Calculated properties

formula, system, theory, remark, "Arrhenius E_a of defect diffusivity D, charge +1, 100–400 °C [eV]"
H interstitial defect in a low-density amorphous InGaZnO4 network (4.75 g cm⁻³), sample average, DD-PBE0 + transition-state theory with r²SCAN prefactors, "a learned potential made the glass; the activation energy is too high, to judge by measurements", 1.54